Simulation summary

Compound; Space group; Case; Functional; Remark; Formation energy [eV]
NbCl2I2; Immm, No. 71; neutral point defect I_Cl, 40-atom cell, from the pure elements; PBEsol; doubtful: it includes the strain energy of another functional's geometry; 1.0